Calculated properties

| Compound | Space group | Method | Result |
|---|---|---|---|
| wurtzite aluminum arsenide | - | r2SCAN meta-GGA | Kurtz–Perry effective second-harmonic generation coefficient dKP 13.2 pm/V; maximum second-order NLO coefficient d for co-polarized fundamental and SH waves 26.7 pm/V; Miller's rule coefficient Δ 0.035 pm/V |
| Cu3MoO3F3 | R3 | r2SCAN meta-GGA | mean LO phonon frequency ωLO 33 meV |